First-principles data

Compound; Method; Shortest interatomic distance across the interface [Å]; Interface dipole [eV]
orthorhombic NiGe(101) on top of rhombohedral RbLuS2(0001); r2SCAN+rVV10; 3.49; 3.37